Computed values

rev-vdW-DF2 gives CHCCCHCHO adsorbed on the Ir(100) surface a net Bader charge on the adsorbate of -0.82 e, a work function change on adsorption (one adsorbate per 1.19 nm²) of -0.65 eV and a highest harmonic wavenumber of the adsorbate of 3133 cm-1.
G0W0@ωB97X-D3(BJ)//ωB97X-D3(BJ) predicts that gaseous GaMe2(NiPr2) (name: (diisopropylamido)dimethylgallium) has a binding energy of occupied level 1 (counted from the highest, with levels of like energy grouped) of 7.9 eV.
optB88-vdW//rev-vdW-DF2 predicts that SiH$_3$Br/ScSi(010) (Sc/Si-terminated, axis convention c < a < b) (remark: the same calculation in rev-vdW-DF2 missed its lab check; some starts fell apart, so it may be short-lived) has an adsorption energy (negative if bound) of -1.74 eV and a formation energy (against SiH4(g), HBr(g) and H2(g)) of -2.50 eV.
HSE06 on r²SCAN geometries predicts that an O atom (bonded to 2 Ga and 1 Zn; 2.95 Å from the defect) at an O vacancy with one H 4.1 Å away (charge +1; as H on metal; the missing O was bonded to 2 Ga and 1 Zn; the metals nearest to the vacant site are Zn at 2.0 Å, Ga at 2.5 Å, Ga at 3.3 Å, In at 3.6 Å and In at 3.7 Å) in amorphous InGaZnO4 of low density (4.75 g/cm³) (remark: such values missed their lab check; a learned potential made the glass; includes a lasting rearrangement of the glass) has a quadrupole coupling C_Q of ¹⁷O of 4.80 MHz.
r²SCAN ΔSCF on HSE06 geometries predicts that a Zn atom (bonded to 4 O at 1.94 to 2.14 Å; 2.8 Å from the defect's centre; 0.4 Å into the amorphous InGaZn4O7 from the interface) at an O vacancy with added F (charge +1; 1.0 Å into the amorphous InGaZn4O7 from the interface) in a stack of Al$_2$O$_3$ on InGaZn$_4$O$_7$ (both amorphous) (remark: atoms' shifts narrowly missed their lab check; one small model of the interface; includes a wider rearrangement of the stack) has a core-level Zn 2p binding-energy shift (relative to the mean line inside the amorphous InGaZn4O7 without the defect) of 1.15 eV.
HSE06 at r²SCAN's lattice predicts that the Mg–Be complex ($\mathrm{Mg_{Ga}}$–$\mathrm{Be_{i}}$) in gallium mononitride (charge +1, Cs symmetry, local vibrational mode: the highest of 8) has a harmonic wavenumber of 873 cm-1.
transition-state theory on HSE06-D3(BJ)//r²SCAN+rVV10 predicts that the reaction O-ZrCl3* + H2O → O-ZrCl2(OH)* + HCl (co-reactant's ligand exchange; following O-H* + ZrCl4 → O-ZrCl3* + HCl; the grafted Zr is bonded to one O and two OH of the surface) on hydroxylated hexagonal La$_2$O$_3$(0001) surface with 10.0 OH/nm² (lateral cell area of 1.20 nm²) (remark: r2SCAN+rVV10 missed its lab check on barriers; the barrier may be largely the molecule's release from another site; the products lie above the transition state) has a log10 of the rate constant of crossing the barrier in s⁻¹ (from the adsorbed state, 400 °C) of 6.2.
ωB97M-V/SMD//B3LYP-D4 with no outer waters predicts that [Mo(C$_2$O$_4$)(H$_2$O)$_4$]⁺ dissolved in water (octahedral, quartet, ligand bound by 2 carboxyl O; ligand, in any protonation state: oxalate) has a HOMO energy of -8.863 eV, a LUMO energy (may be a diffuse state) of 0.429 eV, a continuum solvation energy of -522.6 kJ/mol and a dipole moment (about the center of mass) of 24.44 D.